Simulation summary

Formula  Space group  System  Theory  Remark  Fermi-level DOS per atom [states/(eV atom)]
ruthenium monoaluminide (RuAl)  Pm-3m  random distribution of P on the Al sublattice, defect-to-lattice-site ratio 11.8:100, corresponding to 24% of the aluminum positions  LDA on PBEsol geometries  -  0.49
Cu  Fm-3m  randomly placed I atoms on Cu sites, 2.9 per 100 lattice sites  PBEsol  -  0.30
titanium disilicide (TiSi2)  Cmcm  randomly located oxygen interstitial defects (O_i), 12.1 per 100 lattice sites, begun on the site that a later DFT search found  LDA on PBEsol geometries  -  0.37
metallic rhodium (Rh)  Fm-3m  random distribution of F on the Rh sublattice, c = 5.8/100 per lattice site  LDA on PBEsol geometries  many defects may have changed form on relaxing  1.3
purple gold (AuAl2)  Fm-3m  unsupported (111) film with a thickness of 0.69 nm, made, 6 atomic layers, Al termination top and bottom, bulk-truncated d_12(Al–Au) = 0.87 Å  PBEsol on rescaled r²SCAN geometries  -  0.645
wolfram (W)  Im-3m  random distribution of Ga on the W sublattice, c = 3.0/100 per lattice site  LDA on PBEsol geometries  -  0.44
ruthenium metal (Ru)  P6_3/mmc  random distribution of Sn on the Ru sublattice, c = 12.0/100 per lattice site  LDA on PBEsol geometries  -  0.87
OsSi  Pm-3m  free-standing 0.56 nm diameter [110] nanowire, 8 atoms per repeat, as Os4Si4  RPBE on rescaled r²SCAN geometries  -  0.627
tantalum metal (Ta)  Im-3m  random distribution of Sn on the Ta sublattice, c = 6.0/100 per lattice site  r²SCAN on PBEsol geometries  -  1.0
titanium monoaluminide (TiAl)  P4/mmm  unsupported (110) film with a thickness of 2.95 nm, made, slab of 21 atomic layers with two Al-terminated surfaces, Miller indices based on the 4-atom cell  RPBE on rescaled r²SCAN geometries  functionals differ widely on its moments  0.890
nickel (Ni)  Fm-3m  isolated [111] wire in vacuum, 0.47 nm in diameter,, 10 atoms/cell  r²SCAN on rescaled PBEsol geometries  a lower magnetic state may have been missed  0.439
nickel monosilicide (NiSi)  Pnma  random distribution of Nb on the Ni sublattice, defect-to-lattice-site ratio 3.1:100, corresponding to 6% of the nickel positions  PBEsol  -  0.33